Task: estimate the DD-PBE0 result for N on O's site in amorphous InGaZnO4 (cooled at 3 K/ps) (at an O site originally bonded to In at 2.06 Å, In at 2.09 Å, In at 2.10 Å) (remark: a learned potential made the glass; not checked against measurements, and a related check on crystals missed; a single hole may be bound too weakly; one site in one model).
Answer: transition level below conduction band (+1/0) 1.63 eV, transition level below conduction band (0/-1) 0.77 eV, transition level above valence band (+1/0) 1.95 eV and transition level above valence band (0/-1) 2.81 eV